Computed values

compound; symmetry; system; theory; remark; result
trigonal ZnSiN2; P3m1, #156; (11-20)-plane biaxial strain: +2%; DFT (PBE); without LO-TO splitting; highest Γ-point phonon frequency 957 cm⁻¹
1T-PdTe2; -; +3.6% biaxial (0001) strain at constant perpendicular cell length; DFT (PBEsol); -; "mean nearest-neighbor separation 2.741 Å; shortest Pd–neighbor distance in the first coordination shell 2.741 Å; maximum distance from Pd to its first-shell neighbors 2.741 Å"